Computed values

At the HSE06 ΔSCF on r2SCAN geometries level, an O atom (neighbours In at 2.08 Å (which has 5 O), Ga at 2.11 Å (5 O), In at 2.18 Å (5 O), In at 2.25 Å (6 O)) in amorphous indium gallium zinc oxide with an atomic ratio of In:Ga:Zn = 2:1:2 (melt-quench model no. 3, without defects) (remark: not checked against measurements; a learned potential made the glass) shows a core-electron binding energy shift ΔCEBE of O 1s from the O mean in the defect-free film of -0.14 eV. At the PBEsol ΔSCF on r2SCAN geometries level, a V_Si center in zircon-type HfO₄Si (charge -4, atom: Hf with 8 O at 2.05 to 2.32 Å, 2.8 Å from the defect) (remark: such values missed their lab check, which had only other elements; the frozen core may make Hf's shifts 10 to 20% too large) shows a change in hafnium 4f binding energy from its perfect-crystal value of -1.64 eV.